formula, space group, case, theory, V/N [Å^3/atom]
TiNb11, No. 65, -3% uniaxial strain along [100], PBEsol, 17
GaNCl, No. 12, -, LDA, 22
Sr4RhAg3, No. 166, -, HSE06, 29
Ba3ZrTi2O9, No. 25, +2% biaxial strain in the (010) plane, PBEsol, 14